Simulation summary

TaN [Fm-3m] (in tension along [110], other stresses relaxed) was studied in r²SCAN (remark: in r2SCAN the structure is unstable, or nearly so, even before it's strained), where its tensile Cauchy stress σ at a strain of 1% equals 1.62 GPa, its tensile Cauchy stress σ at a strain of 2.5% equals 4.47 GPa, its tensile Cauchy stress σ at a strain of 5% equals 7.98 GPa, its tensile Cauchy stress σ at a strain of 6.2% equals 9.40 GPa, its tensile Cauchy stress σ at a strain of 6.9% equals 9.50 GPa and its tensile Cauchy stress σ at a strain of 7.2% equals 9.33 GPa.
scandium substituted for aluminum at the coincidence-site-lattice (CSL) interface of Al3Sc(111) and Ti(0001) (one antisite per 0.87 nm² of interface, 1:4 surface-cell match, rotation angle 0°, Ti under -1.6% and -1.6% in-plane strain) was studied in GGA-PBEsol (remark: the same calculation in r2SCAN missed its lab check; an idealized interface, with no sites tried inside the Ti; the conductor would break within itself first), where its per-antisite change in the ideal work of separation (Rice–Wang), Al3Sc fracture surface, negative if embrittling equals -0.35 eV.
Within rev-vdW-DF2, the step in which adsorbed CoCl2 and adsorbed H react to give adsorbed CoCl and adsorbed HCl on Co/Si-terminated CoSi(100) is found to have a r(Co···Cl) of the scissile bond in the transition structure of 2.88 Å, a Cl-H separation at the saddle point for the nascent bond of 1.30 Å, a magnitude of the imaginary frequency at the transition state in the rigid-slab approximation of 24 cm^-1, a net Bader charge of the adsorbate at the transition state of -0.48 e and an E_ZPE(TS) − E_ZPE(IS) of 0.00 eV.
Within harmonic transition-state theory on optB88-vdW//rev-vdW-DF2, cyclo[C(CH2)CHCHCHCH]* → cyclo[C(CH)CHCHCHCH]* + H* on Ni-terminated δ-Ni2Si(100) (axes b < a < c) (remark: the same calculation in rev-vdW-DF2 missed its lab check on barriers) is found to have a log10 of the forward rate constant in s⁻¹ at 200 °C of 0.8, a log10 of the forward rate constant in s⁻¹ at 300 °C of 3.0, a log10 of the forward rate constant in s⁻¹ at 400 °C of 4.5, a log10 of the reverse rate constant in s⁻¹ at 300 °C, per site at unit coverages of 8.4 and a base-10 logarithm of the reactive sticking coefficient at 300 °C of 0.0.
Within r2SCAN+rVV10, a C atom (bonded to H, 2 C and Hf; one of 2 alike) of intact adsorbed HfCp(NMe2)3 on pristine C54 TiSi2(001) (θ = 0.64 nm⁻²) (remark: the thin slab distorts; the surface is metastable, as it has a lower form; partly dissociated, with a bond stretched by over 18%) is found to have a bond length d(C-H) of 1.08 Å, a shortest C-C bond distance of 1.40 Å, a length of the longest carbon–carbon bond of 1.44 Å, a bond length d(C-Hf) of 2.54 Å and a height along the surface normal, measured from the adsorbate-free slab's topmost heavy atom of 3.6 Å.
Cr_i in cubic boron arsenide (defect conc. 1E20/cm³, charge 0) was studied in r2SCAN + T-matrix and Boltzmann transport (remark: this method missed its lab check), where its phonon thermal conductivity at room temperature including only the defect's force-constant perturbation and not its mass equals 122 W/(m K).
the aqueous cleavage of the Si-O bond of SiH-O at a corner of the cage Si4O6, whose other corners bear H (a cluster model of hydrogen silsesquioxane) by OH⁻ (3 further explicit waters, etchant at 1 mol/L, associative path) was studied in r2SCAN-D4/SMD//B3LYP-D4 (remark: this method missed its lab check), where its Gibbs free energy of association of the separated reactants into the reactant complex at 25 °C equals 37.8 kJ mol⁻¹, its Gibbs free energy of the first intermediate (adduct) relative to the separated reactants at 25 °C equals 20.9 kJ mol⁻¹, its Gibbs free energy of the second intermediate (adduct) relative to the separated reactants at 25 °C equals -31.3 kJ mol⁻¹, its free energy of the third transition state (Si-O bond breaking) with respect to the isolated reactants at 25 °C equals -24.9 kJ mol⁻¹ and its ΔG_PC relative to isolated reactants (T = 25 °C) equals -101.8 kJ mol⁻¹.
Within PBE0-D3(BJ) on r2SCAN+rVV10 geometries, one HF molecule in amorphous sp²-bonded BN (at one cell's lowest site, centred 2.79 Å from the nearest atom of the undisturbed glass, closest contact H to N 1.75 Å) (remark: not checked against measurements; the glass is a bond-switching model; for the intact gas, which may also react with the glass) is found to have an insertion energy (from the gas phase, negative when bound) of -0.53 eV.
Diffusion of interstitial Mn in polar orthorhombic hafnia [Pca21] (path: the lowest for long-range travel along one line, charge 0) was studied in HSE (remark: a change of spin could lower the barrier; a rival form or path lies close; the supercell may bias an open shell's anisotropy; not checked against measurements), where its ∂E_m/∂ε_biax in the (001) plane, tensile strain positive equals -172 meV/% and its dE_m/dε (uniaxial stress ∥ [100], tensile ε > 0) equals -64 meV/%.
Within ωB97M-V/SMD//B3LYP-D4 with no outer waters, aqueous [Au(C5H7O2)(H2O)] (linear, singlet, ligand bound by 1 C; ligand, in any protonation state: acetylacetonate) is found to have a HOMO energy of -9.191 eV, an E_LUMO (possibly a diffuse state) of 0.479 eV, an implicit-solvent free energy of solvation of -99.3 kJ mol⁻¹ and an electric dipole moment of 11.83 D.
Within r2SCAN-D4//ωB97X-D3(BJ), the ligand redistribution AlCl3(g) + AlH(CH3)2(g) → AlHCl2(g) + Al(CH3)2Cl(g) (remark: not checked against measurements) is found to have a heat of reaction ΔH at 298 K of -26.9 kJ mol⁻¹.
Within rev-vdW-DF2 with spin-orbit coupling, 6-layer MoS2 with AbA BcB CaC AbA BcB CaC stacking (atomic planes listed from the bottom, A/B/C for anions and a/b/c for cations) (remark: not checked against measurements) is found to have a layer 5 character of the conduction-band minimum (bottom layer = 1) of 2 % and a layer 6 character of the conduction-band minimum (bottom layer = 1) of 0.00 %.
Within optB88-vdW//rev-vdW-DF2, surface-bound SiI on silicon-terminated Mo3Si(110) (remark: the same calculation in rev-vdW-DF2 missed its lab check) is found to have a ΔE_f (vs. SiH4(g), HI(g), H2(g)) of -1.51 eV.
the wet-chemical oxidation of the Si-H bond in a Si(SiH3)2(OH)-H cluster representing silicon by aqueous HO2⁻ (extra explicit H2O: 3, etchant: 1 mol/L, reaction type: multistep oxidation) was studied in LC-ωPBE-D3(BJ)/SMD//B3LYP-D4 (remark: this method missed its lab check; the change with temperature is unreliable), where its log10 of the per-bond transition state theory rate in s⁻¹ at 80 °C in 1 M etchant equals 0.1.
Within RPBE//rev-vdW-DF2, the reaction MoCp(CO)2(NO)(g) + 6 O2(g) → Mo(s) + 7 CO2(g) + 5/2 H2(g) + NO(g) (remark: this method missed its lab check, putting depositions too far uphill) is found to have a ZPE-uncorrected reaction energy (electronic energies only) of -22.59 eV, a Δ_rG at 200 °C, p_i = 1 bar for every gas of -24.72 eV, a Δ_rG at 300 °C, p_i = 1 bar for every gas of -25.10 eV and a Δ_rG at 400 °C, p_i = 1 bar for every gas of -25.49 eV.
dissociative electron attachment to gas-phase C2H5I yielding CH3CHI⁻ + H (parent molecule: iodoethane) was studied in ωB97M-V//ωB97X-D3(BJ) (remark: not checked against measurements), where its thermochemical threshold E_th(0 K) equals 3.25 eV.